Computed values

[DLPNO-CCSD(T)/CBS//B3LYP-D4 plus ωB97M-V/SMD solvation] Ga–P bond cleavage in Ga(OH)2(H2O)-PH2 (a cluster model of GaP) by HF in aqueous solution, microsolvated by 3 additional H2O, c(etchant) = 1 mol/L, direct path without an adduct (remark: this method missed its lab check; the metal has fewer neighbors than in many solids, so may react far more easily than its film; the metal may hold too few waters; ωB97M-V's barriers on metals are below measured ones): ΔG‡(25 °C, largest rise from reactants or any earlier minimum, incl. off-path) = 75.0 kJ mol⁻¹, log10 of the reaction rate per bond in 1/s from the Eyring equation at 25 °C with 1 M etchant = -0.3
[r²SCAN + T-matrix and Boltzmann transport] zinc-blende GeSi (F-43m), Co on Ge's site, ordered model, neutral, 1 unpaired electron, 1e20 defects/cm³ (remark: this method missed its lab check; leaves out scattering by the defect's spin or reorientation; rough, as its electronic state depends on the k-points; the real, disordered material conducts heat much less well): lattice thermal conductivity at 300 K with a boundary scattering length of 20 nm = 7.63 W/mK, lattice thermal conductivity at 300 K with a boundary scattering length of 100 nm = 14.8 W/mK, lattice thermal conductivity at 300 K with a boundary scattering length of 1000 nm = 22.2 W/mK
[r²SCAN] heavily selenium-doped AlAs (F-43m, 1.4×10²¹ dopant atoms/cm³ on 6.25% of the arsenic sites), neutral dopants on a regular lattice, r2SCAN cell of the dopant-free crystal, SOC off (remark: not checked against measurements): EF − E_CBM = 0.477 eV
[r²SCAN-D4//ωB97X-D3(BJ)] gas-phase ion-pair formation e⁻ + W(C2Me2)(CO)5 → W(C2Me2)(CO)4⁻ + CO⁺ + e⁻, C2Me2: 2-butyne (remark: not checked against measurements): thermochemical threshold at 0 K = 13.66 eV
[rev-vdW-DF2] pristine GaN(10-10), ordered monolayer of the phosphonic acid C4H11O3P (R-PO(OH)2 → RPO3H* + H*, R = butyl, H* on a surface anion), coverage 3.04 molecules nm⁻², 1 per surface cell (remark: this kind of calculation missed its lab check; such tilts were far too large; protons moved, so the layer isn't quite the equation's product): angle between the chain axis and the surface normal = 74 deg
[GGA-PBEsol] diffusion of the interstitial F along the (101) twin boundary in MnP-type NiSi (remark: not checked against measurements; a path might leave an antisite behind; some host atoms leave their sites in the lowest form): energy barrier to migration along [010] = 1.44 eV, energy barrier to migration along [-101] = 1.46 eV, migration barrier along the easiest direction, referenced to bulk = 0.97 eV, migration barrier in the easiest direction minus the bulk's, plus the segregation energy = -1.37 eV
[GGA-PBEsol] migration of B along a Σ3 [1-10](112) symmetric tilt grain boundary in fcc-Ir (remark: the same calculation in r2SCAN missed its lab check): relative energy of substitutional B, referenced to the most stable B state there = 1.14 eV, ΔE(B_i) relative to the most stable B state there = 0.00 eV
[r²SCAN on HSE06 geometries] monoclinic hafnium dioxide (P21/c, #14), complex formed by Sn at the Hf position and C at the O position (Sn_Hf–C_O), charge +1, spin 1/2, on the O site with 3 Hf at a mean 2.08 Å, about C1 symmetry, nucleus: O with 1 C at 1.41 Å and 2 Hf at 2.13 to 2.22 Å, 1.41 Å from the atom with the most spin (remark: this charge is never the stable one): local spin population from Voronoi analysis = 0.080 electrons
[r²SCAN] an extra Co atom in amorphous Sc2O3, charge -1, Fermi level at mid-gap, mean over cells' lowest sites (remark: not checked against measurements; a learned potential made the glass): solution energy with respect to elemental bulk Co = 3.89 eV, dissolution energy with respect to a free Co atom = -0.74 eV
[DD-PBE0] a-InGaZnO (In:Ga:Zn = 2:1:3) with one O atom replaced by F, averaged over sites (remark: a learned potential made the glass; not checked against measurements; some of the neutral vacancies are shallow in r2SCAN, and may ionise in a larger cell): Fermi level, counted upwards from the conduction band minimum, at which the ion takes two electrons and parts into a neutral O vacancy and a distant ion (charge +1) = 0.38 eV
[r²SCAN] aluminium arsenide, complex formed by an interstitial H atom and C at the As position (H_i–C_As), charge 0, C3v symmetry, local vibrational mode: the 7th highest of 9, in a phonon gap (remark: its lab check passed, but had no case like this): harmonic frequency ω = 295 cm-1, harmonic vibrational wavenumber after ¹²C → ¹³C isotopic substitution of the defect's C = 292 cm-1
[ωB97M-V/C-PCM//B3LYP-D4] the aqueous cleavage of the Si-B bond of SiH2(OH)-BH3⁻ (a cluster model of boron-doped silicon) by acid hydrolysis with H3O⁺, 3 further explicit waters, etchant at 1 mol/L, direct path with no adduct (remark: this method missed its lab check; probably too high, as the hydronium must stay beside the bond): G(reactant complex) − G(separated reactants) at 25 °C = 11.0 kJ mol⁻¹, TS1 Gibbs energy minus the sum of the isolated reactant Gibbs energies (H transfer, T = 25 °C) = 53.4 kJ mol⁻¹, free energy of the intermediate before bond cleavage with respect to the isolated reactants at 25 °C = -13.1 kJ mol⁻¹, free-energy barrier height of TS2 vs. free reactants (Si–O made, Si–B broken), 25 °C = -5.8 kJ mol⁻¹, free energy of the product complex with respect to the isolated reactants at 25 °C = -70.0 kJ mol⁻¹
[r²SCAN+rVV10//rev-vdW-DF2] Langmuir–Hinshelwood step H2* + Cl* → HCl* + H* on Cl-precovered (8.5 Cl per nm²) Co/Si-terminated CoSi(100), lateral cell area: 1.17 nm² (remark: the same calculation in rev-vdW-DF2 missed its lab check on clean surfaces' barriers; the surface itself rearranges; the layer rearranges into a higher form than its reference, and a lower one may exist; the barrier may be too high, as the path starts above the reactants' lowest state; the slab's lower magnetic state isn't used): activation energy Ea (reference: reactants adsorbed separately) = 0.79 eV
[transition-state theory on rev-vdW-DF2//r²SCAN+rVV10] amorphous Si2N2O with 1.7 NH2, 3.4 OH and 3.4 NH per nm², reaction NH2* + H2O → OH* + NH3 (surface group's replacement), lateral cell size 1.18 nm² (remark: not checked against measurements; its edge-sharing tetrahedra may be unusually reactive; one patch of a glass that a learned potential made): lg(k/s⁻¹) for passage over the barrier from the adsorbed state at 300 °C = 3.4, lg(k/s⁻¹) for passage over the barrier from the adsorbed state at 400 °C = 4.7
[B3LYP-D4/C-PCM with no outer waters] Mg(C6H5O7)(OH)(H2O)2²⁻ ion in water solution, octahedral, singlet, ligand bound by 1 alcohol OH and 2 carboxyl O, protonated at coordinated alcohol O; ligand, in any protonation state: citrate: largest harmonic wavenumber = 3841 cm-1
[harmonic transition-state theory on RPBE//rev-vdW-DF2] CH3CH2OH* dissociation to CH2CH2OH* and H* on the Ru(0001) surface at a Cp precoverage of 1.9 nm⁻², lateral cell area: 1.59 nm²: 300 °C reverse rate constant per site at unit coverages, log10(k/s⁻¹) = 5.4
[r²SCAN] amorphous InZnO_x (In/Zn = 1/5), O atom (bonded to 1 In and 4 Zn; 3.03 Å from the defect) at an O vacancy (charge 0; the missing O was bonded to 1 In and 3 Zn; nearest metals Zn at 1.5 Å, Zn at 2.0 Å, Zn at 2.4 Å, In at 2.5 Å and Zn at 3.1 Å) (remark: not checked against measurements; a learned potential made the glass; with the core hole its sign may differ): initial-state ΔBE(O 1s) vs. the O mean in the defect-free film = 0.33 eV, initial-state O 1s core-level shift (CLS) from the same atom's binding energy in the pristine structure = 0.01 eV
[optB88-vdW//rev-vdW-DF2] the reaction chd* → cyclo[CH2CHCHCHCHCH]* + H* on Mo(110) precovered with 3.6 PF3 per nm², 1.12 nm² cell, chd: 1,3-cyclohexadiene (remark: the same calculation in rev-vdW-DF2 missed its lab check on clean surfaces' barriers): reaction barrier measured from the adsorbed reactant = 0.23 eV, coverage-induced shift of the transition-state energy from its clean-surface value, both relative to the gas phase = -0.17 eV
[HSE06 (partly with r²SCAN force constants) + T-matrix and Boltzmann transport] zinc-blende BP (F-43m), H on P's site, charge +2, H relaxed off the site, no free-carrier scattering, 1e20 defects/cm³ (remark: the same calculation in r2SCAN missed its lab check on dopants that give free carriers; from a small supercell, whose images affect the defect strongly): mean phonon-defect scattering rate at 1.5 THz (force-constant perturbation only) = 0.40 ns⁻¹, mean phonon-defect scattering rate at 2 THz (force-constant perturbation only) = 1.4 ns⁻¹, mean phonon-defect scattering rate at 3 THz (force-constant perturbation only) = 16 ns⁻¹, mean phonon-defect scattering rate at 4 THz (force-constant perturbation only) = 110 ns⁻¹, mean phonon-defect scattering rate at 6 THz (force-constant perturbation only) = 200 ns⁻¹, mean phonon-defect scattering rate at 8 THz (force-constant perturbation only) = 200 ns⁻¹
[PBEsol on r²SCAN geometries] α-Al2O3(0001), initially bare, with O replaced by 2 F at 2.9 per nm², recoil ejection of F from the surface, F atom 0.32 Å below the topmost atom, with 2 F-Al bonds to the surface, recoil along the outward surface normal, 1.37 nm² cell, 0 K (remark: not checked against measurements): neutral F removal energy at frozen geometry = 7.87 eV
[r²SCAN+rVV10 with HSE06 band edges] α-bismuth(III) telluride, interstitial Pd atom (Pd_i), Δμi = 0 for all elements, relative to the elemental phases (remark: a lower state may be missing; not checked against measurements): E_form (EF at midgap) = 0.27 eV, stable charge state q at midgap EF = 0.00 e
[ωB97M-V/SMD//B3LYP-D4] Si–N bond cleavage in SiF3-N(CH3)SiH3 (a cluster model of SiCN) by HF in aqueous solution, 3 extra explicit H2O, [etchant] = 1 M, associative pathway (remark: this method missed its lab check; in ωB97M-V/SMD it lies below a neighboring minimum, so is no barrier from that side): G(TS2) − G(separated reactants) for H transfer at 25 °C = 8.5 kJ mol⁻¹
[HSE06 on r²SCAN geometries] amorphous In-Ga-Zn oxide (In:Ga:Zn = 3:2:1), Ga atom (bonded to 5 O; 3.93 Å from the defect) at an O vacancy holding one H (charge +1; as H on metal; the missing O was bonded to 2 In and 2 Ga; nearest metals Ga at 1.8 Å, Ga at 2.1 Å, In at 2.5 Å, In at 2.6 Å and In at 3.6 Å) (remark: such values missed their lab check; a learned potential made the glass): ⁷¹Ga quadrupole coupling C_Q (eQV_zz/h) = -6.8 MHz
[r²SCAN] bixbyite indium sesquioxide, complex formed by interstitial O and interstitial O (O_i–O_i), charge -2, C1 symmetry, atom: the defect's O nearest to O, with 1 O and 2 In as neighbours: on-site IFC along the stiffest principal axis (rest of the lattice fixed) = 26.9 eV/Å², middle eigenvalue of the on-site force-constant matrix with all other atoms held fixed = 15.4 eV/Å², minimum principal value of the onsite force-constant tensor Φii (all other atoms clamped) = 2.55 eV/Å²